We ran DFT (PBEsol) on BiS2 (C2/c) (remark: doubtful) and found that its directionally averaged hole effective mass (harmonic mean) is 0.264 m₀.
When tetragonal Ni3Cu5 (P4mm) (ε_[110] = +2%, uniaxial) is calculated with r2SCAN meta-GGA, the lattice parameter a is 3.566 angstrom, the c-axis length is 6.984 angstrom, the density is 9.236 g/cm^3, the mean NN distance is 2.475 angstrom, the minimum first-shell distance around Ni is 2.453 angstrom and the distance from nickel to the furthest atom in its first coordination sphere is 2.544 angstrom.
We ran EAM (force field) on monoclinic Mo5Ag3 (C2/m) (remark: without LO-TO splitting) and found that its highest Γ-point phonon frequency is 241 cm⁻¹.
When rhombohedral Sc2TiVO6 (R3) is calculated with MACE-MPA-0 (machine-learned potential) (remark: not the ground state), the single-crystal elastic constant C44 is 82.47 GPa, the polycrystalline Poisson's ratio ν (Hill average) is 0.300, the longitudinal wave velocity of the polycrystalline aggregate is 8.079 km s⁻¹, the aggregate shear-wave velocity VS is 4.315 km s⁻¹ and the elastic Debye temperature θD is 636.6 K.
We ran HSE06 hybrid DFT on monoclinic YbCo2O4 (P2/m) (remark: 4f moments left out) and found that its magnetic moment per atom is 0.00 μB per atom.
We ran HSE06 hybrid DFT on MgAs4O8 (P-1) and found that its formation energy from the elements is -1.30 eV per atom.
When tetragonal MgGeO2 (I4mm) is calculated with r²SCAN+D3(BJ) (remark: without LO-TO splitting), the highest Γ-point phonon frequency is 655 cm⁻¹.
We ran DFT (PBEsol) on trigonal Zr3TiC2Ge2 (P3m1) and found that its lowest optical-branch frequency at the BZ center (negative for an imaginary mode) is 82.98 cm⁻¹.
When monoclinic InAl2As2Sb (Cm) (fixed InAl2P2Sb cell) is calculated with DFT (PBEsol), the bulk modulus is 82 GPa.
We ran DFT-LDA on tetragonal CuY2PSe2 (I-4m2) (remark: without LO-TO splitting) and found that its highest Γ-point phonon frequency is 322 cm⁻¹.
We ran HSE06 hybrid DFT on MgSb4O8 (P-1) (on the lattice of MgBi4O8) and found that its lowest photon energy hν with α ≥ 10 μm⁻¹ is 3.304 eV, its optical reflectance for 589 nm light is 15.90 %, its index of refraction n for 589 nm light is 2.326, its extinction coefficient κ (λ = 589 nm) is 0.000, its index of refraction n for 193 nm light is 2.129 and its extinction coefficient κ (λ = 193 nm) is 1.255.
We ran PBEsol+U on tetragonal MgCuZn2O4 (I-42m) and found that its calculated bandgap energy is 0.00 eV.